Simulation summary

Task: estimate the r2SCAN meta-GGA result for BaMg3Al2Si2O10F2 (space group C2) (temperature: 300).
Answer: lattice thermal conductivity along c at 300 K by the Boltzmann equation in r2SCAN 2.01 W/(m K)

Measurements on KF (Fm-3m) find a thermal conductivity of 7.11 W/(m K) (298 K).
Q: What does r2SCAN meta-GGA give for potassium fluoride (space group P6_3/mmc) (temperature: 300)?
A: The lattice thermal conductivity along c at 300 K by the Boltzmann equation in r2SCAN is 4.20 W/(m K).